First-principles data

According to hybrid DFT (HSE06), an O vacancy near the interface of SiO₂ on strain-relaxed Si₀.₂₅Ge₀.₇₅(001) (site in the amorphous SiO₂ film, 4.0 Å off interface 1, CN = 2 (Si)) (remark: one site in one model; shallow levels aren't counted) has an equilibrium defect charge state across the full band gap of Si₀.₂₅Ge₀.₇₅ of 0.00 e.